Simulation summary

crystal, case, method, remark, result
"amorphous Al2O3 with 7.2 F per nm², with adsorbed SiH2Cl2", "molecular adsorption, coverage 0.90 nm⁻²", RPBE-D3//r²SCAN+rVV10, "not checked against measurements; one small patch, and a learned potential made the glass; the surface is metastable, as it has a lower form", binding energy to the surface (negative if bound) -0.62 eV
SiH2Cl2 on a fluorinated rutile SnO2(110) slab with 4.7 terminal and 4.7 bridging F per square nanometre, "molecular adsorption, coverage 0.78 nm⁻²", ωB97M-V//r²SCAN+rVV10, "not checked against measurements; depends on the slab's thickness; at best metastable, as a reacted form is lower in r2SCAN+rVV10", binding energy to the surface (negative if bound) -0.39 eV
"SiCl4/Si(111):H, with each top-layer Si bonded to a single H", "molecular adsorption, coverage 0.87 nm⁻²", rev-vdW-DF2//r²SCAN+rVV10, not checked against measurements, binding energy to the surface (negative if bound) -0.28 eV
atomic I adsorbed on Al-terminated RuAl(100), -, rev-vdW-DF2, this method missed its lab check, ΔE_ads (negative for stable adsorption) -3.11 eV; formation energy ΔE_f with respect to gaseous HI and H2 -1.99 eV
"SiMe3(NMe2) adsorbed on θ-TaN(0001), with a full layer of NH in the places of the next N", "molecular adsorption, coverage 1.12 nm⁻²", rev-vdW-DF2, not checked against measurements; an idealized termination, binding energy to the surface (negative if bound) -0.58 eV
NH3 adsorbed at the bare (100) facet of TiN, "molecular adsorption, coverage 0.86 nm⁻²", vdW-DF2, the same calculation in r2SCAN+rVV10 missed its lab check, binding energy to the surface (negative if bound) -0.80 eV
hydroxylated bixbyite In2O3(111) (3.4 bridging OH per nm²) with adsorbed CF2, "molecular adsorption, coverage 0.56 nm⁻²", rev-vdW-DF2//r²SCAN+rVV10, "not checked against measurements; electrons probably enter the slab's conduction band, so it's sensitive to the cell and method; a lower structure may have been missed; a bond of the surface opens", binding energy to the surface (negative if bound) -2.67 eV
SiMe3(OMe) adsorbed on α-cristobalite SiO2(101) with 4.9 single silanols per nm², "coverage 0.61 per nm², intact", RPA+rSE@PBEsol//r²SCAN+rVV10, not checked against measurements, binding energy to the surface (negative if bound) -0.79 eV
HNMe2 adsorbed on bare monoclinic ZrO2(-111), "coverage 0.75 per nm², intact", HSE06-D3//r²SCAN+rVV10, -, binding energy to the surface (negative if bound) -1.58 eV
SiH4 adsorbed on Ir(111) precovered with 7.8 Si per nm², 1.03 nm² cell, optB88-vdW//rev-vdW-DF2, the same calculation in rev-vdW-DF2 missed its lab check on clean surfaces, ΔE_ads (negative for stable adsorption) -0.27 eV
"SiMe3Cl adsorbed on GaN(0001), with NH2 on three in four of the top Ga atoms and NH3 on the rest", "molecular adsorption, coverage 0.95 nm⁻²", HSE06-D3//r²SCAN+rVV10, not checked against measurements; the slab has an unscreened polarization field, binding energy to the surface (negative if bound) -0.48 eV
SiBr2Cl2 adspecies on the Si termination of NbSi2(10-12), -, r²SCAN+rVV10//rev-vdW-DF2, the same calculation in rev-vdW-DF2 missed its lab check, "ΔE_ads (negative for stable adsorption) -0.48 eV; formation energy with HCl(g), SiH4(g), HBr(g) and H2(g) as reference species -3.69 eV"
C2H6 adsorbed on Si-terminated MnP-type RhSi(011) (axes b < a < c), -, RPBE//rev-vdW-DF2, the same calculation in rev-vdW-DF2 missed its lab check, ΔE_ads (negative for stable adsorption) 0.16 eV; formation energy ΔE_f with respect to gaseous CH4 and H2 0.98 eV
"MoF6 adsorbed on 4H-SiC(0001), with one H on each top Si atom", "coverage 1.02 per nm², intact", r²SCAN+rVV10, "not checked against measurements; the gap nearly closes, so it's sensitive to the cell and method", binding energy to the surface (negative if bound) -0.24 eV
SiHCl3 adsorbed on bare β-Ga2O3(010), "coverage 0.73 per nm², intact", rev-vdW-DF2//r²SCAN+rVV10, "not checked against measurements; the surface is metastable, as it has a lower form; at best metastable, as a reacted form is lower in r2SCAN+rVV10", binding energy to the surface (negative if bound) -1.61 eV
SiCl4(ads) on the clean (001) surface of tetragonal W2N isotypic with β-Mo2N, "molecular adsorption, coverage 0.68 nm⁻²", vdW-DF2, "the same calculation in r2SCAN+rVV10 missed its lab check; the clean slab has a lower form in this method; the surface is metastable, as it has a lower form; at best metastable, as a reacted form is lower in r2SCAN+rVV10; a bond of the surface opens", binding energy to the surface (negative if bound) -1.91 eV
NO on Al/Ni-terminated NiAl(110), -, optB88-vdW//rev-vdW-DF2, the same calculation in rev-vdW-DF2 missed its lab check, "ΔE_ads (negative for stable adsorption) -2.07 eV; formation energy relative to NH3(g), H2O(g) and H2(g) 2.03 eV"
atomic Cl adsorbed on Si-terminated CoSi2(111) precovered with 2.0 Co(Cp) per nm², supercell area of 1.49 nm², optB88-vdW//rev-vdW-DF2, the same calculation in rev-vdW-DF2 missed its lab check on clean surfaces, ΔE_ads (negative for stable adsorption) -3.71 eV
single H atom on AlN(0001) whose outermost Al atoms carry NH2 (75%) and NH3 (25%), 1.00 adsorbates per nm², RPBE-D3//r²SCAN+rVV10, "not checked against measurements; the program warned about an electronic state; a self-trapped state could be lower; the gap nearly closes, so it's sensitive to the cell and method; the slab has an unscreened polarization field", binding energy to the surface (negative if bound) -0.99 eV; ΔE_ads relative to ½ H2(g) 1.29 eV
"adsorption structure of HCOOH on bare, non-hydroxylated m-HfO2(-111)", "molecular adsorption, coverage 0.76 nm⁻²", ωB97M-V//r²SCAN+rVV10, "at best metastable, as a reacted form is lower in r2SCAN+rVV10", binding energy to the surface (negative if bound) -1.79 eV
AlMe2Cl adsorbed on a free monolayer of h-BN, "molecular adsorption, coverage 0.74 nm⁻²", RPA+rSE@PBEsol//r²SCAN+rVV10, "not checked against measurements; counts from the monomer, though the vapour can be largely dimers", binding energy to the surface (negative if bound) -0.58 eV
"NH3 adsorbed on bare C(100)-(2×1), symmetric-dimer reconstruction", "molecular adsorption, coverage 0.99 nm⁻²", HSE06-D3//r²SCAN+rVV10, the same calculation in r2SCAN+rVV10 missed its lab check, binding energy to the surface (negative if bound) -0.94 eV
AlH2F on Al/Rh-terminated RhAl(110), -, optB88-vdW//rev-vdW-DF2, the same calculation in rev-vdW-DF2 missed its lab check, ΔE_ads (negative for stable adsorption) -2.87 eV; formation energy referenced to solid Al and gas-phase HF and H2 -3.54 eV
atomic fluorine adsorbed on ruthenium (0001) with iodine preadsorbed at 5.9 atoms/nm², supercell area of 1.02 nm², r²SCAN+rVV10//rev-vdW-DF2, the same calculation in rev-vdW-DF2 missed its lab check on clean surfaces, ΔE_ads (negative for stable adsorption) -4.20 eV; change in adsorption energy relative to the clean surface (positive = weaker binding) 0.01 eV
"SiI3CH3–MoSi2(110) adsorption system (tetragonal substrate, molybdenum/silicon surface termination)", -, r²SCAN+rVV10//rev-vdW-DF2, the same calculation in rev-vdW-DF2 missed its lab check, "ΔE_ads (negative for stable adsorption) -2.82 eV; formation energy with CH4(g), SiH4(g), HI(g) and H2(g) as reference species -4.85 eV"
octafluorocyclobutane adsorbed on amorphous InGaZnO4 with 6.9 OH per nm², "molecular adsorption, coverage 0.86 nm⁻²", RPBE-D3//r²SCAN+rVV10, "not checked against measurements; one small patch, and a learned potential made the glass; the surface is metastable, as it has a lower form", binding energy to the surface (negative if bound) -0.36 eV
"GeH4 on Si0.5Ge0.5(100)-(2×1):H, one H on every dimer atom", "molecular adsorption, coverage 0.82 nm⁻²", RPBE-D3//r²SCAN+rVV10, not checked against measurements; one random arrangement of the alloy, binding energy to the surface (negative if bound) -0.20 eV
C2H4 adsorbate on Mo(110), -, r²SCAN+rVV10//rev-vdW-DF2, the same calculation in rev-vdW-DF2 missed its lab check, ΔE_ads (negative for stable adsorption) -2.04 eV; formation energy ΔE_f with respect to gaseous CH4 and H2 0.58 eV
"SiHMe3 adsorbed on Ge(100)-(2×1), with one Cl on each dimer atom", "molecular adsorption, coverage 0.78 nm⁻²", r²SCAN+rVV10, not checked against measurements, binding energy to the surface (negative if bound) -0.27 eV
Hf(OtBu)4 adsorbed on bare Cu2O(111), "coverage 0.81 per nm², intact", rev-vdW-DF2//r²SCAN+rVV10, not checked against measurements, binding energy to the surface (negative if bound) -2.72 eV
SiMe3(NMe2) adsorbed on bare wurtzite ZnO(10-10), "coverage 0.75 per nm², intact", r²SCAN+rVV10, not checked against measurements, binding energy to the surface (negative if bound) -1.68 eV
OH adsorbed on bare C54-TiSi2(001), "coverage 0.64 per nm², intact", rev-vdW-DF2, "not checked against measurements; the thin slab distorts; the surface is metastable, as it has a lower form", binding energy to the surface (negative if bound) -4.48 eV